1. In<sub>2</sub>S<sub>2</sub>Se (100) (space group C2, #5), 4.9-Å-thick slab: GGA-PBE ⟨d<sub>NN</sub>⟩ 2.605 Å, slab thickness between the outermost nuclei 3.570 Å, shortest interatomic distance 2.555 Å
2. monoclinic ZnWO<sub>4</sub> (010), 5.8-Å-thick slab: GGA-PBE ⟨d<sub>NN</sub>⟩ 1.864 Å, slab thickness between the outermost nuclei 4.412 Å, shortest interatomic distance 1.797 Å
3. CoTi (space group Pm-3m), (110) surface, 4.2 Å film: GGA-PBEsol (remark: doubtful) ⟨d<sub>NN</sub>⟩ 2.359 Å, slab thickness between the outermost nuclei 2.137 Å, shortest interatomic distance 2.359 Å
4. TaW (space group Imma), (010) surface, 6.8 Å film: GGA-PBE ⟨d<sub>NN</sub>⟩ 2.751 Å, slab thickness between the outermost nuclei 4.515 Å, shortest interatomic distance 2.722 Å
5. CdZn<sub>2</sub>Se<sub>3</sub> (11-20) (space group P3m1, #156), 4.0-Å-thick slab: LDA ⟨d<sub>NN</sub>⟩ 2.370 Å, slab thickness between the outermost nuclei 2.724 Å, shortest interatomic distance 2.331 Å
6. Mn3Al (space group Fm-3m), (110) surface, 4.0 Å film: GGA-PBE (remark: not the ground state; doubtful) ⟨d<sub>NN</sub>⟩ 2.379 Å, slab thickness between the outermost nuclei 2.782 Å, shortest interatomic distance 2.325 Å
7. WAs<sub>2</sub> (100) (space group C2/m, #12), 7.9-Å-thick slab: GGA-PBEsol ⟨d<sub>NN</sub>⟩ 2.557 Å, slab thickness between the outermost nuclei 6.307 Å, shortest interatomic distance 2.508 Å
8. NaSb (space group P21/c), (001) surface, 5.5 Å film: r²SCAN ⟨d<sub>NN</sub>⟩ 3.017 Å, slab thickness between the outermost nuclei 4.061 Å, shortest interatomic distance 2.874 Å